Calculated properties

monoclinic Br2 Cd1 F1 Tl1 [P2_1/m], -0.5% biaxial strain in the (001) plane / rVV10 (remark: without LO-TO splitting) / highest-frequency Γ mode without LO–TO splitting 318 cm⁻¹
monoclinic lithium hydrogen selenide (LiHSe) [Cc] / DFT-PBEsol (remark: without LO-TO splitting) / highest-frequency Γ mode without LO–TO splitting 2226 cm⁻¹
cubic silver thiophosphate (Ag3PS4) [P-43m], +1.5% biaxial strain in the (111) plane, other dimensions held / DFT-r2SCAN (remark: without LO-TO splitting) / highest-frequency Γ mode without LO–TO splitting 468 cm⁻¹
orthorhombic Ag2 Ca1 Ge1 S4 [I222], +0.75% uniaxial strain along [100] / DFT-HSE06 (remark: without LO-TO splitting) / highest-frequency Γ mode without LO–TO splitting 393 cm⁻¹
TaNb5S6 [P-31m], +2% biaxial strain in the (0001) plane / DFT-r2SCAN (remark: without LO-TO splitting) / highest-frequency Γ mode without LO–TO splitting 367 cm⁻¹
cubic LiMoOsAl intermetallic [F-43m], +1.2% biaxial strain in the (001) plane / DFT-HSE06 (remark: without LO-TO splitting) / highest-frequency Γ mode without LO–TO splitting 481 cm⁻¹
SrGaScS4 [P4/nbm] / DFT-r2SCAN (remark: without LO-TO splitting) / highest-frequency Γ mode without LO–TO splitting 422 cm⁻¹
tetragonal NiAl4Ga intermetallic [P4/mmm], on the lattice of NiAl4Si / DFT-HSE06 (remark: without LO-TO splitting) / highest-frequency Γ mode without LO–TO splitting 334 cm⁻¹
rhombohedral lithium ruthenium bromide Li2RuBr6 [R-3] / r2SCAN+rVV10 (remark: without LO-TO splitting) / highest-frequency Γ mode without LO–TO splitting 286 cm⁻¹
hexagonal N2 Nb4 S1 Sn1 [P-6m2] / PET-OMat-S (machine-learned potential) (remark: without LO-TO splitting) / highest-frequency Γ mode without LO–TO splitting 494 cm⁻¹
Pt2Mo-type VNi2 [Immm], +1% uniaxial strain along [001] / MEAM (force field) (remark: doubtful: it relaxed to a cell whose proportions differ from the given one's by over 8%; without LO-TO splitting) / highest-frequency Γ mode without LO–TO splitting 391 cm⁻¹
cubic tantalum niobium cobalt germanide Ta3NbCo4Ge4 [P-43m], +1% uniaxial strain along [110] / MACE-MPA-0+D3(BJ) (machine-learned potential) (remark: without LO-TO splitting) / highest-frequency Γ mode without LO–TO splitting 259 cm⁻¹
cubic B3 In1 N4 [P-43m] / DFT-PBEsol (remark: without LO-TO splitting) / highest-frequency Γ mode without LO–TO splitting 994 cm⁻¹
cubic platinum zinc silicide PtZnSi [F-43m] / SG4 (remark: without LO-TO splitting) / highest-frequency Γ mode without LO–TO splitting 247 cm⁻¹
InAl2GaAs2Sb2 [Pm], -1.5% biaxial strain in the (010) plane / PET-OMAD-S (machine-learned potential) (remark: without LO-TO splitting) / highest-frequency Γ mode without LO–TO splitting 357 cm⁻¹
tetragonal Cu1 P1 S3 [P4_2/mnm], at 2 GPa / DFT-r2SCAN (remark: without LO-TO splitting) / highest-frequency Γ mode without LO–TO splitting 580 cm⁻¹